Simulation summary

Crystal & Case & Theory & Remark & Result \\
\hline
sapphire (aluminium oxide) & complex of magnesium substituting for aluminum and zinc substituting for aluminum, lowest-energy configuration for each charge state & DFT-HSE06 & not checked against measurements & relaxation volume (charge +1, Fermi level at the valence band top) 10.3 Å³; relaxation volume (charge +1, Fermi level at the conduction band bottom) 18.5 Å³ \\
monoclinic zirconium oxide & complex of nitrogen substituting for oxygen and nitrogen substituting for oxygen, lowest-energy configuration for each charge state & DD-r²SCAN & not checked against measurements & relaxation volume (charge +3, Fermi level at the valence band top) 3.0 Å³; relaxation volume (charge +3, Fermi level at the conduction band bottom) 4.0 Å³ \\
rhombohedral perovskite lanthanum aluminum oxide & zinc at an interstitial site, at the lowest point of the migration energy curve & DFT-PBEsol & rough, as the host's stress is far from linear; not checked against measurements & relaxation volume (charge +2, Fermi level at the valence band top) 17.8 Å³; relaxation volume (charge +2, Fermi level at the conduction band bottom) 15.5 Å³ \\
cubic gallium(III) arsenide & ruthenium substituting for gallium, lowest-energy configuration for each charge state & DD-r²SCAN & - & relaxation volume (charge +1, Fermi level at the valence band top) -2.5 Å³; relaxation volume (charge +1, Fermi level at the conduction band bottom) 15.7 Å³; slope of the formation energy with tensile biaxial strain in the (001) plane (charge +1, Fermi level at the valence band top) 13 meV/%; slope of the formation energy with tensile strain under uniaxial stress along [110] (charge +1, Fermi level at the valence band top) 7 meV/% \\